| formula | symmetry | system | method | strain normal to the (0001) plane [%] |
|---|---|---|---|---|
| Ti3C2Ge | P63/mmc | -0.8% biaxial strain in the (0001) plane | r2SCAN | 0.434 |
| MgZnSeTe | R3m, #160 | +0.8% biaxial strain in the (0001) plane | r2SCAN | -0.557 |
| Ti<sub>3</sub>Mg<sub>2</sub> | R-3m, #166 | -0.8% biaxial strain in the (0001) plane | r2SCAN | 0.616 |
| InGaSeTe | P3m1, #156 | -0.5% biaxial strain in the (0001) plane | r2SCAN+D3(BJ) | 0.291 |
| NaGaO<sub>2</sub> | R-3m, #166 | +3% biaxial strain in the (0001) plane | r2SCAN | -1.383 |
| Mg3Zr2 | R-3m | +2% biaxial strain in the (0001) plane | r2SCAN | -0.681 |
| Cd<sub>3</sub>Zn<sub>2</sub>Se<sub>2</sub>Te<sub>3</sub> | R3m, #160 | -0.75% biaxial strain in the (0001) plane | HSE06 | 0.536 |
| SnHfO3 | R3m | -4.5% biaxial strain in the (0001) plane | r2SCAN | 4.685 |
| 33R-SiC | - | -1.5% biaxial strain in the (0001) plane | r2SCAN | 0.278 |
| Sn2Ge2STe3 | R3m | +1.5% biaxial strain in the (0001) plane | r2SCAN | -1.918 |